Simulation summary

r2SCAN+rVV10 predicts that Y6BiSb2Se3 in C2/m has an elastic constant C11 of 169 GPa, an elastic constant C12 of 24.4 GPa, an elastic constant C13 of 26.8 GPa, an elastic constant C22 of 127 GPa, an elastic constant C23 of 66.7 GPa and an elastic constant C33 of 126 GPa.
DFT (r2SCAN) gives ErPt4In in F-43m an elastic constant C11 of 237 GPa, an elastic constant C12 of 156 GPa and an elastic constant C44 of 79.5 GPa.
DFT (r2SCAN) gives PdIn6Ga2O8 in Fm-3m a mean Bader atomic volume of palladium of 22.1 Å³, a mean Bader atomic volume of indium of 16.8 Å³, a mean Bader atomic volume of gallium of 9.0 Å³ and a mean Bader atomic volume of oxygen of 13.7 Å³.
DFT (r2SCAN) gives Zr2Ir2Zn in Immm an interband part of Im ε(ω) at a photon energy of 0.5 eV of 42, an interband part of Im ε(ω) at a photon energy of 0.75 eV of 38, an interband part of Im ε(ω) at a photon energy of 1 eV of 38, an interband part of Im ε(ω) at a photon energy of 1.25 eV of 36, an interband part of Im ε(ω) at a photon energy of 1.5 eV of 23 and an interband part of Im ε(ω) at a photon energy of 2 eV of 13.
DFT (r2SCAN) gives PdAsSe in P213 an interband part of Im ε(ω) at a photon energy of 0.5 eV of 68, an interband part of Im ε(ω) at a photon energy of 0.75 eV of 45, an interband part of Im ε(ω) at a photon energy of 1 eV of 12, an interband part of Im ε(ω) at a photon energy of 1.25 eV of 18, an interband part of Im ε(ω) at a photon energy of 1.5 eV of 19 and an interband part of Im ε(ω) at a photon energy of 2 eV of 14.
DFT (r2SCAN) predicts that calcium scandium germanate garnet has a bulk modulus B0 of 131 GPa.
r2SCAN+U+rVV10 predicts that MnThI6 in P-31m has a me* (DOS) of 4.4 m0, an effective conduction band density of states (300 K) of 2.3e+20 cm^-3, a gap to the next-higher conduction band in the same spin channel of 0.53 eV, a hole effective mass of 1.6 m0, a valence band DOS mass of 2.3 m0 and an effective density of states in the valence band at 300 K of 8.5e+19 cm^-3.
DFT (r2SCAN) predicts that ScMgPdPt in P4mm has a theoretical electronic band gap of 0.00 eV.
DFT (r2SCAN) gives HfTiMo4 in F-43m an elastic constant C11 of 282 GPa, an elastic constant C12 of 165 GPa and an elastic constant C44 of 77.0 GPa.
hybrid DFT (HSE06) gives Li2MnTi2S6 in C2/m a theoretical minimum direct energy gap of 1.08 eV.
r2SCAN+U predicts that 4H-BaCrO3 in P63/mmc has a chromium site moment of 1.85 μ_B.
DFT (r2SCAN) predicts that SrIrPdGaSn in P4/nmm has an electronic DOS at the Fermi energy of 0.49 per eV per atom.
DFT (r2SCAN) gives Ca4Ta2O9 in P21/c a me* (15° from [100]) of 1.0 m0, a me*[010] of 1.6 m0 and an electron effective mass at 15° from the normal to the ab plane of 1.9 m0.
hybrid DFT (HSE06) gives Ag7SeF5 in Cmcm a theoretical electronic band gap of 0.00 eV.
r2SCAN shifted to the HSE06 gap gives thortveitite-type cadmium pyroarsenate a direct-transition absorption onset at α = 1 × 10⁴ cm⁻¹ of 4.28 eV, a theoretical absorption onset energy minus bandgap of 0.58 eV, a direct-transition absorption onset at α = 10 × 10⁴ cm⁻¹ of 5.47 eV, an α_direct at λ = 589 nm of 0.00 per μm and an ideal solar cell efficiency η (thickness L = 0.5 μm, direct absorption) of 0.0 %.
DFT (r2SCAN) predicts that Zr5Zn4Ga in P4/mmm has a mean Bader atomic volume of zirconium of 16.9 Å³, a mean Bader atomic volume of zinc of 19.6 Å³ and a mean Bader atomic volume of gallium of 21.7 Å³.
DFT (r2SCAN) predicts that LiSr2Be(B2O5)(BO3) in P21/c has a me* (DOS) of 0.56 m0, an effective conduction band density of states (300 K) of 1.1e+19 cm^-3, a ΔE to next CB of 0.85 eV, a hole effective mass of 17 m0, a valence band DOS mass of 15 m0 and an effective density of states in the valence band at 300 K of 1.5e+21 cm^-3.
hybrid DFT (HSE06) predicts that LaTiSbO6 in P-31c has a theoretical electronic band gap of 4.82 eV.
r2SCAN+U gives BaCu8Mg2V6O26 in Pm a cell volume per atom of 12.3 Å3/atom.
DFT (r2SCAN) gives LaRh2O6 in P-31m a mean Bader atomic volume of lanthanum of 19.2 Å³, a mean Bader atomic volume of rhodium of 10.5 Å³ and a mean Bader atomic volume of oxygen of 13.3 Å³.
r2SCAN+rVV10 shifted to the HSE06 gap predicts that KInCl3 in P-3 has a zero-frequency electronic refractive index of 1.78, an ε_inf of 3.18, a refractive index at 589 nm of 1.83, a birefringence in the long-wavelength limit of 0.076, a Δn(589 nm) of 0.108 and an Abbe number Vd of 22.
DFT (r2SCAN) gives Ta8NbW2 in C2/m a hyperbolic spectral bandwidth Δ(ħω) of 0.00 eV and an interband ε2 averaged over 800–2500 nm of 35.
DFT (r2SCAN) predicts that Fe3Ir2 in C2/m has a volume dependence of the magnetic moment, ∂ln m/∂ln V of 0.79 and a B of 221 GPa.
DFT (r2SCAN) predicts that FeNp2N3 in Immm has an occupation n_3d per Fe atom of 6.3, a band center ε_3d − EF of occupied Fe states of -3.37 eV, an occupation n_6d per Np atom of 1.8, a band center ε_6d − EF of occupied Np states of -3.81 eV, an occupation n_5f per Np atom of 3.9 and a band center ε_5f − EF of occupied Np states of -1.08 eV.